InAlSbAs (P3m1, trigonal); PET-MAD-S 1.6+D3(BJ) (machine-learned potential); elastic constant C44: 19.94 GPa; Poisson's ratio (Hill average): 0.299; Vickers hardness (empirical estimate): 3.877 GPa; longitudinal speed of sound in a polycrystal: 4.257 km/s; transverse speed of sound in a polycrystal: 2.281 km/s; elastic Debye temperature: 248.3 K
Ti4PbSiN2 (P-6m2, hexagonal); PET-OMat-S (machine-learned potential); elastic constant C44: 81.48 GPa; Poisson's ratio (Hill average): 0.289; longitudinal speed of sound in a polycrystal: 5.985 km/s; transverse speed of sound in a polycrystal: 3.260 km/s; elastic Debye temperature: 450.9 K
CdHg2ZnTe4 (P-4m2); PET-MAD-S 1.6+D3(BJ) (machine-learned potential); elastic constant C44: 21.20 GPa; Poisson's ratio (Hill average): 0.348; longitudinal speed of sound in a polycrystal: 3.031 km/s; transverse speed of sound in a polycrystal: 1.463 km/s; elastic Debye temperature: 152.8 K
MnCo2In3 (P4/mmm, tetragonal); MACE-MPA-0 (machine-learned potential); elastic constant C44: 70.25 GPa; Poisson's ratio (Hill average): 0.327; longitudinal speed of sound in a polycrystal: 4.226 km/s; transverse speed of sound in a polycrystal: 2.142 km/s; elastic Debye temperature: 283.0 K
NiTeO (P4/nmm); PET-OMat-S (machine-learned potential) (remark: doubtful: it relaxed to a cell whose proportions differ from the given one's by over 8%); elastic constant C44: 9.99 GPa; Poisson's ratio (Hill average): 0.306
Sc4Pd3Zn (P4/mmm); MACE-MPA-0 (machine-learned potential); elastic constant C44: 41.97 GPa; Poisson's ratio (Hill average): 0.317; longitudinal speed of sound in a polycrystal: 4.615 km/s; transverse speed of sound in a polycrystal: 2.387 km/s; elastic Debye temperature: 302.1 K
beta-Pu2O3; PET-OMat-S (machine-learned potential); elastic constant C44: 46.60 GPa; Poisson's ratio (Hill average): 0.359; longitudinal speed of sound in a polycrystal: 3.869 km/s; transverse speed of sound in a polycrystal: 1.815 km/s; elastic Debye temperature: 249.0 K
Zr3Ru3GeSi2 (P-62m, hexagonal); SevenNet-0 (machine-learned potential); elastic constant C44: 58.95 GPa; Poisson's ratio (Hill average): 0.385; longitudinal speed of sound in a polycrystal: 5.597 km/s; transverse speed of sound in a polycrystal: 2.422 km/s; elastic Debye temperature: 320.0 K
Cd4SnSe5 (I4/mmm, tetragonal); MACE-MPA-0 (machine-learned potential); elastic constant C44: 20.65 GPa; Poisson's ratio (Hill average): 0.306; longitudinal speed of sound in a polycrystal: 3.597 km/s; transverse speed of sound in a polycrystal: 1.901 km/s; elastic Debye temperature: 218.2 K
famatinite-type In3GaAs4 (I-42m, tetragonal); GGA-PBEsol; elastic constant C44: 38.85 GPa; Poisson's ratio (Hill average): 0.285; Vickers hardness (empirical estimate): 4.451 GPa; longitudinal speed of sound in a polycrystal: 4.206 km/s; transverse speed of sound in a polycrystal: 2.307 km/s; elastic Debye temperature: 256.0 K
TaCr6Ge6 (P6/mmm, hexagonal); PET-OMat-S (machine-learned potential); elastic constant C44: 101.2 GPa; Poisson's ratio (Hill average): 0.254; longitudinal speed of sound in a polycrystal: 5.938 km/s; transverse speed of sound in a polycrystal: 3.409 km/s; elastic Debye temperature: 470.2 K
SrIr3Al2 (P6/mmm, hexagonal); SevenNet-0 (machine-learned potential); elastic constant C44: 35.78 GPa; Poisson's ratio (Hill average): 0.357; longitudinal speed of sound in a polycrystal: 3.872 km/s; transverse speed of sound in a polycrystal: 1.827 km/s; elastic Debye temperature: 232.6 K